DFT results

crystal, space group, system, theory, ionization potential (IP) [eV]
Bi4Sb2STe8, C2/m, "sheet, 2 layers", r²SCAN, 5.16
LaTi2TaO8, I-4m2, "(100) surface, 10.6 Å film", PW91, 6.78